Computed values

gaseous GaH2(NMe3)⁺, singlet, cation of: dihydrido(trimethylamine)gallium
functional: ωB97X-D3(BJ)
distance from the gallium centre to a ligand hydrogen atom: 1.541 Å
R_Ga–N: 2.013 Å
hydrogen–gallium–hydrogen angle: 142 °
angle between the Ga–H and Ga–N bonds: 109 °

gaseous GaH(OEt), name: ethoxohydridogallium
functional: ωB97X-D3(BJ)
distance from the gallium centre to a ligand hydrogen atom: 1.595 Å
R_Ga–O: 1.792 Å
angle between the Ga–H and Ga–O bonds: 113 °

gaseous GaH3(AsH3)
functional: PBE0-D3(BJ)
Ga-H bond distance, center to ligand: 1.559 Å
Ga-As bond distance, center to ligand: 2.649 Å
q_IAO of the central Ga: 0.18 e
QTAIM charge on the central Ga: 1.10 e

gaseous GaH2(NMe2), name: (dimethylamido)dihydridogallium
functional: ωB97X-D3(BJ)
distance from the gallium centre to a ligand hydrogen atom: 1.560 Å
R_Ga–N: 1.816 Å
hydrogen–gallium–hydrogen angle: 127 °
angle between the Ga–H and Ga–N bonds: 117 °

gaseous GaHEt⁻, singlet, anion of: ethylhydridogallium
functional: ωB97X-D3(BJ)
distance from the gallium centre to a ligand hydrogen atom: 1.715 Å
distance from the gallium centre to a ligand carbon atom: 2.090 Å
angle between the Ga–C and Ga–H bonds: 95 °

gaseous [GaH2(NEtMe)]2
functional: PBE0-D3(BJ)
Ga-H bond distance, center to ligand: 1.558 Å
shortest Ga-N distance, centre to ligand: 2.016 Å
longest center-to-ligand Ga-N distance: 2.019 Å
q_IAO of the central Ga: 0.50 e
QTAIM charge on the central Ga: 1.35 e
distance between the two central atoms: 2.872 Å

gaseous GaH2(OH)⁺, doublet, cation of: dihydrido(hydroxo)gallium
functional: ωB97X-D3(BJ)
distance from the gallium centre to a ligand hydrogen atom: 1.529 Å
R_Ga–O: 2.031 Å
hydrogen–gallium–hydrogen angle: 158 °
angle between the Ga–H and Ga–O bonds: 101 °

gaseous GaHMe2
functional: PBE0-D3(BJ)
Ga-H bond distance, center to ligand: 1.565 Å
Ga-C bond distance, center to ligand: 1.959 Å
q_IAO of the central Ga: 0.80 e
QTAIM charge on the central Ga: 1.27 e